Computed values

We ran SCAN on cubic MgTi2O4 ((001) in-plane biaxial strain of -2.4%) and found that its density of states within about 0.4 eV of the Fermi level is 0.564 states/eV per atom.

When Si8C5Ge3 (Pm) (at p = 20 GPa) is calculated with PBE, the density of states within about 0.4 eV of the Fermi level is 0.175 states/eV per atom.

We ran LDA on Hg4Cr2As3I3 (Pm) ((100) in-plane biaxial strain of +1.5%) and found that its density of states within about 0.4 eV of the Fermi level is 0.240 states/eV per atom, its spin polarisation near the Fermi level is 69.93 % and its largest spin moment on one atom is 4.246 μB.

We ran PBE on WMoAl10 (P312) (+1% biaxial strain in the (0001) plane) and found that its density of states within about 0.4 eV of the Fermi level is 0.191 states/eV per atom, its energy relative to the unstrained cell is 2.438 meV/atom and its mean in-plane stress, positive in tension is 2.600 GPa.

We ran PBEsol on ordered Ta0.125Nb0.875N (Pmm2) (ε_[010] = +4.5%, uniaxial) and found that its density of states within about 0.4 eV of the Fermi level is 0.187 states/eV per atom, its energy relative to the unstrained cell is 35.67 meV/atom and its uniaxial stress, positive in tension is 24.62 GPa.

We ran PBEsol on Mn2Fe3Ni7 (Fmmm) ((001) in-plane biaxial strain of +0.5%) and found that its density of states within about 0.4 eV of the Fermi level is 1.137 states/eV per atom, its spin polarisation near the Fermi level is -5.95 %, its largest spin moment on one atom is 2.773 μB, its energy relative to the unstrained cell is 0.656 meV/atom and its mean in-plane stress, positive in tension is 1.956 GPa.

We ran r²SCAN+SOC on W2NbCrN4 (P3m1) (+2% biaxial strain in the (0001) plane) and found that its density of states within about 0.4 eV of the Fermi level is 0.502 states/eV per atom.

When HfNbC2 (Imma) is calculated with BLYP, the density of states within about 0.4 eV of the Fermi level is 0.306 states/eV per atom.

We ran AM05 on TaMo3 (P4/mmm) and found that its density of states within about 0.4 eV of the Fermi level is 0.519 states/eV per atom.

When ZrRuP (Pnma) (+0.5% uniaxial strain along [001]) is calculated with r2SCAN, the density of states within about 0.4 eV of the Fermi level is 0.522 states/eV per atom, the energy relative to the unstrained cell is 0.363 meV/atom and the uniaxial stress, positive in tension is 1.393 GPa.

We ran LDA on LiAg2Al (Fm-3m) and found that its density of states within about 0.4 eV of the Fermi level is 0.251 states/eV per atom.

We ran PBE on VNbO4 (P21/c) (no spin) and found that its density of states within about 0.4 eV of the Fermi level is 0.753 states/eV per atom and its energy relative to the ferromagnetic start is 363.9 meV per V atom.